crystal  space group  case  method  remark  E_surf [J/m^2]
Ca1 Ge1 Sr1  P6̄2m, No. 189  (101̄0) face, 20.8 Å film  AM05  doubtful: it includes the strain energy of another functional's geometry  0.83
Ir3 Zn7  C2/m, No. 12  (100) face, 13.3 Å film  LDA  doubtful: it includes the strain energy of another functional's geometry  2.72
Ni4 Rh5  I4/mmm, No. 139  (101) face, 13.2 Å film  GGA-PBEsol  -  2.58
Au2 Sn1  I4/mmm, No. 139  (110) face, 13.1 Å film  HSE  doubtful: it includes the strain energy of another functional's geometry  0.40
N2 Ta1 Y1  Pnma, No. 62  (010) face, 6.4 Å film  r²SCAN  -  2.09
Ca1 P2 Pd4  P4₂/mnm, No. 136  (001) face, 7.4 Å film  r²SCAN  -  1.36
Ga1 Hf2 N1  P6₃/mmc, No. 194  (101̄0) face, 8.3 Å film  HSE  doubtful: it includes the strain energy of another functional's geometry  2.41
Pb3 Se2 Sn2 Te3  C2/m, No. 12  (100) face, 6.4 Å film  SCAN+rVV10  doubtful: it includes the strain energy of another functional's geometry  0.51
Sr3Cu2O5  Immm  (010) surface, 7.8 Å film  MACE-MPA-0 (machine-learned potential)  -  0.86
Cu1 Ga4 Ni2 Y1  R3̄m, No. 166  (112̄0) face, 8.1 Å film  PET-OMat-S (machine-learned potential)  -  1.10
Sn1 Ti1 Zr1  I4/mmm, No. 139  (001) face, 7.8 Å film  PET-OMat-S (machine-learned potential)  -  1.15
ordered LaP₀.₂As₀.₈  Immm, No. 71  (010) face, 9.1 Å film  PET-OMat-S (machine-learned potential)  -  0.56
Co2 Ni5 Pd1  R3m, No. 160  (112̄0) face, 3.8 Å film  GGA-PBEsol  -  2.49
ScHf4N4  I4/m  (001) surface, 9.0 Å film  PET-OMat-S (machine-learned potential)  -  1.32
beryllium diphosphide  P2₁/c, No. 14  (001) face, 10.3 Å film  r2SCAN+D3(BJ)-ATM  -  1.34
La2 Pt1 Sn2  C2/m, No. 12  (010) face, 9.3 Å film  PET-OMAD-S (machine-learned potential)  -  1.01